| Crystal | System | Method | Remark | Initial-state Ga 1s binding energy relative to the average for gallium in the defect-free film [eV] | Change in the atom's initial-state Ga 1s binding energy on introducing the defect [eV] |
|---|---|---|---|---|---|
| amorphous 3:1:1 indium-gallium-zinc oxide | Ga atom (bonded to 4 O; 3.05 Å from the defect) at interstitial H (charge -1; as H on metal; nearest metals Zn at 1.6 Å, In at 2.0 Å, In at 2.7 Å, Ga at 3.1 Å and In at 3.4 Å) | r²SCAN | not checked against measurements; a learned potential made the glass; usually not the lowest form at this charge; without the cell's charged background, about 0.2 eV higher per unit of positive charge; with the core hole its sign may differ | 0.21 | 0.03 |
| a-InGaO (In:Ga = 1:2) | Ga atom (bonded to 4 O; to 5 O without the defect; 2.42 Å from the defect) at an O vacancy holding one H (charge +1; as H on metal; the missing O was bonded to 1 In and 2 Ga; nearest metals Ga at 1.7 Å, In at 2.2 Å, Ga at 2.4 Å, In at 3.2 Å and Ga at 3.6 Å) | r²SCAN | not checked against measurements; a learned potential made the glass; without the cell's charged background, about 0.2 eV higher per unit of positive charge; with the core hole its sign may differ | 0.05 | 0.10 |
| a-GaZnO (Ga:Zn = 2:1) | Ga atom (bonded to 4 O; 3.06 Å from the defect) at interstitial H (charge +1; as a hydroxyl; nearest metals Ga at 2.2 Å, Ga at 2.4 Å, Ga at 2.6 Å, Ga at 3.1 Å and Zn at 3.3 Å) | r²SCAN | not checked against measurements; a learned potential made the glass; without the cell's charged background, about 0.2 eV higher per unit of positive charge; with the core hole its sign may differ | -0.12 | 0.27 |
| a-GaZnO (Ga:Zn = 5:1) | Ga atom (bonded to 5 O; 3.62 Å from the defect) at an O vacancy holding one H (charge +1; as H on metal; the missing O was bonded to 3 Ga; nearest metals Ga at 1.6 Å, Ga at 1.9 Å, Ga at 3.0 Å, Ga at 3.2 Å and Ga at 3.6 Å) | r²SCAN | not checked against measurements; a learned potential made the glass; includes a lasting rearrangement of the glass; without the cell's charged background, about 0.2 eV higher per unit of positive charge; with the core hole its sign may differ | -0.06 | 0.48 |
| a-InGaO (In:Ga = 1:5) | Ga atom (neighbours O at 1.89, 1.90, 1.94, 2.03, 2.14 and 2.35 Å; nearest metal Ga at 2.84 Å; 2.49 Å from the defect) at interstitial H (charge +1; as a hydroxyl; nearest metals Ga at 2.3 Å, Ga at 2.5 Å, Ga at 2.5 Å, Ga at 2.7 Å and Ga at 3.2 Å) | r²SCAN | not checked against measurements; a learned potential made the glass; without the cell's charged background, about 0.2 eV higher per unit of positive charge; with the core hole its sign may differ | 0.33 | 0.27 |
| amorphous In-Ga-Zn oxide (In:Ga:Zn = 2:1:3) | Ga atom (bonded to 4 O; 3.91 Å from the defect) at interstitial H (charge -1; as H on metal; nearest metals Ga at 1.6 Å, In at 2.1 Å, In at 2.9 Å, Zn at 3.4 Å and Ga at 3.7 Å) | r²SCAN | not checked against measurements; a learned potential made the glass; usually not the lowest form at this charge; includes a lasting rearrangement of the glass; without the cell's charged background, about 0.2 eV higher per unit of positive charge; with the core hole its sign may differ | 0.13 | -0.04 |
| amorphous In-Ga-Zn oxide (In:Ga:Zn = 1:2:1) | Ga atom (bonded to 4 O; to 5 O without the defect; 2.30 Å from the defect) at an O vacancy (charge +2; the missing O was bonded to 2 Ga and 1 Zn; nearest metals Zn at 2.1 Å, Ga at 2.3 Å, Ga at 2.9 Å, Ga at 3.0 Å and Zn at 3.7 Å) | r²SCAN | not checked against measurements; a learned potential made the glass; without the cell's charged background, about 0.2 eV higher per unit of positive charge; with the core hole its sign may differ | -0.27 | -0.33 |
| a-GaZnO (Ga:Zn = 1:1) | Ga atom (bonded to 5 O; to 4 O without the defect; 2.43 Å from the defect) at an O vacancy holding two H (charge +2; as one H on metal and a hydroxyl; the missing O was bonded to 2 Ga and 1 Zn; nearest metals Ga at 1.5 Å, Zn at 2.4 Å, Ga at 2.5 Å, Zn at 3.1 Å and Zn at 3.3 Å) | r²SCAN | not checked against measurements; a learned potential made the glass; without the cell's charged background, about 0.2 eV higher per unit of positive charge; with the core hole its sign may differ | 0.04 | 0.39 |
| low-density amorphous InGaZnO4 (5.53 g/cm³) | Ga atom (bonded to 4 O; 3.09 Å from the defect) at an O vacancy holding two H (charge 0; as two H on metals; the missing O was bonded to 3 In and 1 Ga; nearest metals Ga at 1.9 Å, In at 2.3 Å, In at 2.4 Å, In at 2.8 Å and Zn at 3.3 Å) | r²SCAN | not checked against measurements; a learned potential made the glass; includes a lasting rearrangement of the glass; with the core hole its sign may differ | 0.09 | -0.06 |
| a-InGaO (In:Ga = 1:1) | Ga atom (bonded to 4 O; 3.58 Å from the defect) at interstitial H (charge +1; as a hydroxyl; nearest metals Ga at 2.5 Å, In at 2.6 Å, Ga at 2.6 Å, Ga at 2.7 Å and In at 2.8 Å) | r²SCAN | not checked against measurements; a learned potential made the glass; includes a lasting rearrangement of the glass; without the cell's charged background, about 0.2 eV higher per unit of positive charge; with the core hole its sign may differ | -0.19 | 0.03 |
| non-crystalline Ga2O3 | Ga atom (bonded to 4 O; 3.01 Å from the defect) at an O vacancy holding one H (charge +1; as H on metal; the missing O was bonded to 3 Ga; nearest metals Ga at 1.7 Å, Ga at 2.1 Å, Ga at 2.3 Å, Ga at 3.3 Å and Ga at 3.3 Å) | r²SCAN | not checked against measurements; a learned potential made the glass; without the cell's charged background, about 0.2 eV higher per unit of positive charge; with the core hole its sign may differ | 0.32 | -0.10 |
| amorphous In-Ga-Zn oxide (In:Ga:Zn = 2:3:1) | Ga atom (bonded to 4 O; 3.96 Å from the defect) at interstitial H (charge +1; as a hydroxyl; nearest metals Zn at 2.3 Å, Zn at 2.4 Å, Ga at 2.4 Å, Ga at 2.5 Å and In at 3.0 Å) | r²SCAN | not checked against measurements; a learned potential made the glass; without the cell's charged background, about 0.2 eV higher per unit of positive charge; with the core hole its sign may differ | 0.09 | -0.06 |
| amorphous 1:4:1 indium-gallium-zinc oxide | Ga atom (bonded to 4 O; 3.61 Å from the defect) at an O vacancy (charge +2; the missing O was bonded to 2 Ga and 1 Zn; nearest metals Ga at 2.3 Å, Zn at 2.4 Å, Ga at 2.6 Å, Ga at 3.5 Å and Ga at 3.6 Å) | r²SCAN | not checked against measurements; a learned potential made the glass; without the cell's charged background, about 0.2 eV higher per unit of positive charge; with the core hole its sign may differ | -0.03 | -0.04 |
| amorphous 2:1:1 indium-gallium-zinc oxide | Ga atom (bonded to 5 O; 2.43 Å from the defect) at interstitial H (charge -1; as a hydroxyl; nearest metals Ga at 2.4 Å, In at 2.5 Å, Ga at 2.7 Å, Zn at 2.7 Å and In at 2.7 Å) | r²SCAN | not checked against measurements; a learned potential made the glass; metals trap two of the electrons, and in HSE06 such forms are almost never as stable as charge +1; includes a lasting rearrangement of the glass; without the cell's charged background, about 0.2 eV higher per unit of positive charge; with the core hole its sign may differ | -0.31 | -0.01 |
| a-GaZnO (Ga:Zn = 1:2) | Ga atom (bonded to 4 O; 3.21 Å from the defect) at an O vacancy holding two H (charge 0; as two H on metals; the missing O was bonded to 1 Ga and 3 Zn; nearest metals Zn at 2.0 Å, Ga at 2.2 Å, Zn at 2.3 Å, Zn at 2.3 Å and Ga at 3.3 Å) | r²SCAN | not checked against measurements; a learned potential made the glass; with the core hole its sign may differ | -0.17 | -0.20 |
| a-InGaO (In:Ga = 3:1) | Ga atom (bonded to 4 O; 3.29 Å from the defect) at an O vacancy with one H 2.6 Å away (charge -1; as H on metal; the missing O was bonded to 3 In; the metals nearest to the vacant site are In at 1.6 Å, In at 2.2 Å, In at 2.5 Å, In at 2.8 Å and Ga at 3.0 Å) | r²SCAN | not checked against measurements; a learned potential made the glass; it may ionize in a larger cell; metals trap two of the electrons, and in HSE06 such forms are almost never as stable as charge +1; without the cell's charged background, about 0.2 eV higher per unit of positive charge; with the core hole its sign may differ | 0.19 | -0.12 |
| amorphous 1:1:2 indium-gallium-zinc oxide | Ga atom (bonded to 4 O; 3.82 Å from the defect) at an O vacancy holding one H (charge +1; as H on metal; the missing O was bonded to 1 In, 1 Ga and 2 Zn; nearest metals Ga at 1.8 Å, Zn at 2.2 Å, In at 2.5 Å, Zn at 2.9 Å and Ga at 3.2 Å) | r²SCAN | not checked against measurements; a learned potential made the glass; without the cell's charged background, about 0.2 eV higher per unit of positive charge; with the core hole its sign may differ | -0.31 | 0.15 |
| a-InGaO (In:Ga = 2:1) | Ga atom (bonded to 4 O; 3.52 Å from the defect) at an O vacancy holding one H (charge +1; as H on metal; the missing O was bonded to 1 In and 2 Ga; nearest metals Ga at 1.9 Å, Ga at 2.5 Å, In at 2.6 Å, In at 2.9 Å and Ga at 3.6 Å) | r²SCAN | not checked against measurements; a learned potential made the glass; without the cell's charged background, about 0.2 eV higher per unit of positive charge; with the core hole its sign may differ | 0.52 | 0.14 |
| amorphous 3:2:1 indium-gallium-zinc oxide | Ga atom (bonded to 4 O; 3.24 Å from the defect) at interstitial H (charge +1; as a hydroxyl; nearest metals In at 2.5 Å, Zn at 2.5 Å, Zn at 2.8 Å, In at 2.9 Å and In at 3.0 Å) | r²SCAN | not checked against measurements; a learned potential made the glass; without the cell's charged background, about 0.2 eV higher per unit of positive charge; with the core hole its sign may differ | 0.02 | 0.07 |